Within MPB, on r²SCAN with the gap of HSE06, B2C6Ca in Fmm2 is found to have a short-wavelength limit of anomalous group-velocity dispersion in a waveguide of 1527 nm.
TiNb2C3 in C2/m was studied in r²SCAN, where its ρ equals 6.85 g/cc, its ΔE vs. competing phases equals -2 meV per atom, its atomization energy per atom equals 7.50 eV per atom and its DOS at the Fermi level equals 0.31 per eV per atom.
The (10-1) surface of BaC2 in C2/c was studied in r²SCAN, where its valence band maximum below the vacuum level equals 4.4 eV.
Ge3Sc10Te3 in P-62m was studied in r²SCAN, where its rigidity modulus equals 50 GPa and its E equals 125 GPa.
The (0001) face of lithium metavanadate (LiVO3) in R-3 was studied in r²SCAN, where its surface energy σ equals 0.4 J/m².
Within GGA-PBEsol, Sm3Co6Sn5 in Immm (remark: 4f moments left out) is found to have a net magnetic moment μ of 0.0 μ_B/atom.
Au2GeTe2Se in Imm2 was studied in r²SCAN+rVV10, where its rigidity modulus equals 14 GPa and its E equals 40 GPa.
BaGeNa2O4 in I-42m was studied in Boltzmann equation in r²SCAN, where its r2SCAN BTE coherent share of κ_lat at room temperature equals 13.80 %, its r2SCAN anisotropy ratio (max/min) of the lattice thermal conductivity κL at room temperature equals 1.38, its r2SCAN phonon thermal conductivity κph in the direction of poorest heat conduction at room temperature equals 1.96 W/(m·K), its mean fractional phonon linewidth ⟨Γ/ω⟩ at room temperature from r²SCAN equals 3.8 % and its isotropic average of the lattice thermal conductivity tensor at room temperature (Boltzmann transport, r2SCAN meta-GGA) equals 2.45 W/(m·K).
Sr3Pd2 in I4/mmm was studied in r²SCAN+rVV10, from the Fermi surface, where its average unscreened plasma frequency equals 3.30 eV.
Within Meep, on r²SCAN with the gap of HSE06, Ba3V2O8 in R-3m is found to have a wire-grid extinction ratio (ER) at λ = 193 nm of 16.4 dB and a WGP transmittance at 193 nm of 42 %.
CdCu2SSe3Si in Cm was studied in HSE06, where its high-frequency dielectric constant ε∞ equals 6.75, its frequency of the lowest Γ-point optical mode equals 52 1/cm and its maximum zone-center phonon frequency with LO-TO splitting equals 500 1/cm.
Al3Ni4Ta in R-3m was studied in r²SCAN, where its ratio of the second-largest to the largest principal plasma energy equals 1, its integrated solar absorptance A_sol of an optically flat surface equals 46 %, its light transmittance τv of a layer of thickness 10 nm under daylight illumination equals 28 %, its −ε′/ε″ (633 nm) equals 0.00, its reflectivity at 633 nm equals 50 % and its difference in reflectivity between polarization directions at a wavelength of 633 nm equals 1 points.
Within r²SCAN+rVV10, SbTe3 in P4/mmm is found to have a cell volume per atom of 31 Å3/atom.
Within r²SCAN, ferric titanate (Fe2TiO5) in C2/c is found to have a largest site-resolved magnetic moment of 3.68 μ_B, a magnetisation μ0M of 0.00 T and a magnetic energy difference ΔE = E_other − EFM (lowest-energy other order) of -237 meV per magnetic atom.
Cu3Au-type MnNi3 was studied in r²SCAN, where its largest site-resolved magnetic moment equals 3.54 μ_B, its magnetisation μ0M equals 1.45 T, its abs((N_↑ − N_↓)/(N_↑ + N_↓)) at EF equals 30 % and its magnetic energy difference ΔE = E_other − EFM (lowest-energy other order) equals 92 meV per magnetic atom. Experiment gives it an ordered moment of 3.18 μB (Cu3Au type, ordered, for Mn, 298 K, neutron diffraction) and a saturation magnetisation of 1 T (L1_2).
Within GGA-PBEsol, BaCu2O2 in I4_1/amd (temperature: 300) is found to have a lattice thermal conductivity along the most conductive direction at room temperature from the Boltzmann transport equation with PBEsol of 2.25 W/(m·K), a κl,avg (300 K, isotopically pure, BTE, PBEsol) of 2.10 W/(m·K), a relative contribution of four-phonon processes to the scattering of heat-carrying modes at room temperature, from the Boltzmann transport equation with the PBEsol functional of 21.8 %, a mean free path at which the normalised cumulative κph reaches 0.5 at room temperature in PBEsol BTE calculations of 7.8 nm, a κL along a at room temperature (PBEsol, phonon BTE) of 2.25 W/(m·K) and a b-axis lattice thermal conductivity κ_lat at room temperature (PBEsol, phonon BTE) of 2.25 W/(m·K).
The (051) surface of Pd3Au2H in Imm2 was studied in r²SCAN, where its surface energy σ equals 1.2 J/m².
Ca5N5V in Pbcm was studied in r²SCAN, where its E_form equals -1.3 eV per atom.
N2SeTh2 in P-3m1 was studied in Boltzmann equation in r²SCAN, where its r2SCAN BTE coherent share of κ_lat at room temperature equals 0.00 %, its r2SCAN Boltzmann-transport lattice thermal conductivity anisotropy (highest/lowest direction) at room temperature equals 2.40, its minimum principal component of κph(300 K) from the BTE at the r²SCAN level equals 7.94 W/(m·K), its mean fractional phonon linewidth ⟨Γ/ω⟩ at room temperature from r²SCAN equals 0.7 % and its r²SCAN-calculated mean κph at room temperature equals 15.36 W/(m·K).
CuWO3F2 in P21/m was studied in Boltzmann equation in r²SCAN+U (remark: without scattering by spins), where its κL,max/κL,min at room temperature from the r²SCAN+U phonon BTE equals 1.99, its minimum over directions of the lattice thermal conductivity κl at room temperature from Boltzmann transport using r2SCAN with a Hubbard U correction equals 2.23 W/(m·K) and its average κ_lat (r2SCAN+U, 300 K) equals 3.14 W/(m·K).
CrMnB2 in Amm2 was studied in r²SCAN, where its cell volume per atom equals 8 Å3/atom.
γ-cobalt metavanadate was studied in r²SCAN+U, where its ρ equals 4.28 g/cc and its ΔE vs. competing phases equals -2 meV per atom.
Within r²SCAN, AgBiTe2 in R-3m is found to have a net magnetic moment μ of 0.0 μ_B/atom.
CoFe3 in P4/mmm was studied in r²SCAN+DMFT at 600 K with a fixed double counting, paramagnetic, from the conductivity under 0.5 eV, where its DMFT plasma frequency from the optical conductivity below 0.5 eV equals 5.46 eV.